DFT results

At the LAK on r2SCAN geometries level, an O atom (bonded to 3 In at 2.08 to 2.22 Å) in a-In2O3 (defect-free, melt-quenched sample 3) (remark: such values missed their lab check; a learned potential made the glass) shows a ¹⁷O quadrupole coupling constant (C_Q) of 5.11 MHz.
According to HSE06 on r2SCAN geometries, an O atom (bonded to 2 Ga and 1 Zn at 1.88 to 1.97 Å) in low-density non-crystalline InGaZnO4 (mass density 4.75 g/cm³) (defect-free, melt-quenched sample 4) (remark: such values missed their lab check; a learned potential made the glass) has a ¹⁷O quadrupole coupling constant (C_Q) of 4.37 MHz.
At the GGA-PBEsol level, a single ruthenium adatom on Mo(110) whose surface layer is a quarter Cr (remark: the added element's arrangement is assumed) shows a shortest distance to an Mo atom at the transition state of the lowest-barrier hop of 2.29 Å, a height above the topmost atom of the clean surface at the saddle point of the lowest-barrier hop of 1.79 Å, a Bader charge at the saddle point of the lowest-barrier hop of -0.50 e and a size of the adatom's Hirshfeld spin moment at the activated state of the easiest hop of 0.07 μ_B.
According to transition-state theory on r2SCAN+rVV10, the reaction NH2* + PhCOOH → C7H5O2* + NH3 (PhCOOH = benzoic acid) on a-Si3N4 with 4.3 NH2/nm² and 4.3 NH/nm² (1.16 nm² slab cell, gas phase at 10 Pa) (remark: not checked against measurements; its edge-sharing tetrahedra may be unusually reactive; one patch of a glass that a learned potential made; the slab has a lower form) has a k_B T² d ln k_des/dT for the gaseous product at 250 °C of 0.22 eV, a log10 A (s⁻¹) for desorption of the gaseous product at 250 °C of 15.0 and a log10(k_des/s⁻¹) of the gaseous product at 250 °C of 12.8.
At the r2SCAN+rVV10 level, the reaction Sn(acac)* + F* + Sn(acac)2(g) → Sn(acac)2* + SnF(acac)(g) at a top Sn atom (originally bonded to 6 F) on SnF4(001) (1.65 nm² cell) (remark: not checked against measurements) shows an energy of reaction for ligand uptake of -0.11 eV.
At the ωB97X-D3(BJ) level, gaseous AlCl2(NCO)⁺ (doublet, cation of: dichloro(isocyanato)aluminium) shows an Al partial atomic charge (Hirshfeld) of 0.72 e, a Hirshfeld charge q(Cl) per atom of -0.06 e, a Hirshfeld charge on the isocyanato ligand of 0.40 e, a Hirshfeld spin density on Al of 0.01, a Hirshfeld ρ_s per Cl atom of 0.03 and a Hirshfeld spin population on the isocyanato ligand of 0.92.
According to HSE06 on r2SCAN geometries, an O atom (bonded to 2 In and 1 Zn; 2.61 Å from the defect) at interstitial H (charge +1; as a hydroxyl; nearest metals In at 2.5 Å, In at 2.7 Å, In at 2.7 Å, Zn at 2.8 Å and Zn at 3.0 Å) in amorphous In-Ga-Zn oxide (In:Ga:Zn = 5:1:6) (remark: such values missed their lab check; a learned potential made the glass) has a ¹⁷O quadrupole coupling constant (C_Q) of 4.52 MHz.
At the BEEF-vdW on rescaled rev-vdW-DF2 geometries level, Ru substituting for one Ti atom at a depth of 1.3 Å in Al-terminated γ-TiAl(110) (indices given with respect to the four-atom unit cell) (remark: the same calculation in rev-vdW-DF2 missed its lab check on pure metals) shows an E_f(Ru_Ti) with respect to solid Ru and Ti of -0.49 eV and an E_seg (vs. equivalent site 4.2 Å deep, negative when this site is preferred) of -0.46 eV.
According to scalar-relativistic MP2, an isolated neutral Fe–Y atom pair (lowest-lying state found, central collision (b = 0), energy in the centre-of-mass frame) (remark: not checked against measurements; less sure, as one determinant describes the pair poorly; far from CCSD(T), as second order isn't enough) has a minimum approach distance at an energy of 3 eV of 1.444 Å and a minimum approach distance at an energy of 10 eV of 1.342 Å.
According to LAK, LiRhIn2 [Fm-3m] (r2SCAN structure) has a ρ₀ × λ, isotropic constant electron mean free path of 9.51 ×10⁻¹⁶ Ω m².
At the CCSD(T)//ωB97X-D3(BJ) level, the gas-phase oxidative addition Rh(MeCp) + H2O → RhH(MeCp)(OH) (remark: the same calculation in ωB97M-V missed its lab check on activation energies; its basis overbinds saddles with such heavy atoms, so the barrier is probably too low) shows an enthalpy of the singlet transition state relative to the separated reactants at 298 K of -2.2 kJ/mol.
At the a collision-limit estimate on CCSD(T)//PBE0-D3(BJ) with Lindemann falloff level, the gas-phase reaction SiBr2(CH3)2 → SiBr(CH3)2 + Br (remark: not checked against measurements) shows a log10 of the upper limit to the rate constant in s⁻¹ at 300 °C in 100 Pa of N2 of -19.4.
At the PBEsol ΔSCF on r2SCAN geometries level, O on N's site next to Si on Al's site in wurtzite AlN [P63mc] (charge 0, atom: O with 3 Al at 1.77 to 1.81 Å, part of the defect) (remark: such values missed their lab check) shows an O 1s XPS chemical shift vs. O on the N site (q = +1) of -2.56 eV.
At the r2SCAN+rVV10 level, Y/Nb co-substituted HfO2 (monoclinic, P21/c) with cation fractions of 6.25% and 6.25%, respectively (polar-phase (001) in-plane lattice, ε_∥ = 0%, this phase in its lowest-energy epitaxial orientation, single quasirandom Hf28Y2Nb2O64 supercell) (remark: not checked against measurements) shows a shortest lattice parameter of the pseudocubic cell of 5.030 Å, an intermediate pseudocubic lattice parameter of 5.240 Å and a longest pseudocubic axis of 5.249 Å.
According to r2SCAN+rVV10, wurtzite Al0.75Sc0.25N alloyed with Zn and Zr at 8.33% and 8.33% of the cation sites, respectively (relaxed lattice parameters and positions (zero stress), one Al28Sc12Zr4Zn4N48 SQS, no configurational averaging) has a mass per unit volume of 3.822 g cm⁻³, an effective frequency of polar phonons polarised perpendicular to c of 588 1/cm and an effective frequency of polar phonons polarised along c of 463 1/cm.
According to scalar-relativistic r2SCAN, an isolated neutral Be–F atom pair (lowest electronic state found, classical scattering, repulsive part of the potential, Be projectile on a stationary F target, lab-frame energy) (remark: not checked against measurements) has a nuclear stopping cross section at 147 eV of 73.9 eV Å², a nuclear stopping cross section at 442 eV of 102 eV Å², a nuclear stopping cross section at 1474 eV of 114 eV Å² and a nuclear stopping cross section at 4423 eV of 108 eV Å².
At the ωB97X-D3(BJ) level, gaseous Rh(CNMe)⁺ (triplet, cation of: (methyl isocyanide)rhodium) shows a distance from the rhodium centre to a ligand carbon atom of 1.993 Å.
At the PBEsol ΔSCF on HSE06 geometries level, a Hf atom (bonded to 6 O at 2.01 to 2.28 Å; 4.3 Å into the amorphous HfO2 from the interface) in a stack of HfO2 on indium-terminated (001) InAs (remark: atoms' shifts narrowly missed their lab check; one small model of the interface; the frozen core made Hf's shifts 21% too large in test molecules) shows a Hf 4f BE shift (reference: mean peak position inside the amorphous HfO2 film) of 0.13 eV, an initial-state (IS) term of the Hf 4f core-level shift (CLS) with the mean line inside the amorphous HfO2 taken as zero of 0.13 eV and a total minus initial-state Hf 4f core-level shift (both relative to the mean line inside the amorphous HfO2) of 0.00 eV.
According to r2SCAN meta-GGA, a Zn atom (bonded to 5 O; to 4 O without the defect; 2.40 Å from the defect) at interstitial H (charge -1; as a hydroxyl; nearest metals Zn at 2.4 Å, Zn at 2.5 Å, Ga at 2.5 Å, Ga at 2.8 Å and In at 3.2 Å) in amorphous In-Ga-Zn-O (In:Ga:Zn = 1:1:4) (remark: not checked against measurements; a learned potential made the glass; it may ionize in a larger cell; metals trap two of the electrons, and in HSE06 such forms are almost never as stable as charge +1; includes a lasting rearrangement of the glass; without the cell's charged background, about 0.2 eV higher per unit of positive charge; with the core hole its sign may differ) has an initial-state Zn 1s core-level binding energy shift relative to the Zn average in the defect-free film of -0.34 eV and a change in the atom's initial-state Zn 1s binding energy on introducing the defect of -0.13 eV.
At the scalar-relativistic MP2 level, an isolated neutral Xe–Ba atom pair (lowest-energy state found, with respect to the isolated atoms) (remark: not checked against measurements) shows an energy relative to the separated atoms at R = 4 Å of 0.083 eV and an energy relative to the separated atoms at R = 4.4 Å of 0.023 eV.
At the r2SCAN+rVV10 level, one Ne atom in amorphous SiOCN (hydrogen content 11 at.%, cell composition Si40O40N18C10H14) (at one cell's bottleneck, in a ring of 9 Si, 1 C, 3 N and 5 O atoms, centred 2.07 Å from the nearest atom of the undisturbed glass, closest contact Ne to H 2.28 Å, at the transition state) (remark: the glass is a bond-switching model) shows a highest harmonic frequency of the guest (host atoms fixed) of 250 1/cm and a harmonic vibrational frequency of the guest's 2nd highest mode with the glass atoms frozen of 110 1/cm.
According to DD-r2SCAN, a Ta-for-Si substitution (Ta_Si) in zinc blende GeSi (alloy with ordered site occupancy, spin-only moment 1 μ_B at charge state 0, 2 μ_B at charge state -1) (remark: from an extrapolated curve; such barriers missed their lab check, and real ones can be far lower) has a classical hole-capture energy barrier from the crossing of the configuration-coordinate curves, initial charge -1 of 2.48 eV.
At the r2SCAN + T-matrix and Boltzmann transport level, a Nb-for-Ga substitution (Nb_Ga) in wurtzite GaN [P6_3mc, #186] (q = +2, defect density 1×10²⁰ cm⁻³, without phonon-carrier scattering, orientational average) (remark: this method missed its lab check on dopants that give free carriers; the defect's scattering is probably a little low) shows a LTC at room temperature with the defect modelled solely by changes in interatomic force constants of 161 W m-1 K-1.
At the HSE06-D3(BJ)//r2SCAN+rVV10 with a ωB97M-V cluster correction level, the reaction Cl* + H* → HCl(g) (recombinative desorption) with one atom from each of two neighbouring top atoms that aren't dimerised (GeH-Cl and GeH-H) on otherwise H-covered Ge(001)-2×1, strained by −1.5% in its plane (2.48 nm² cell) (remark: not checked against measurements) shows a ΔE_rxn (separated products) of 0.58 eV, a surface reaction energy excluding product desorption of 0.42 eV and a desorption energy of the gaseous product of 0.15 eV.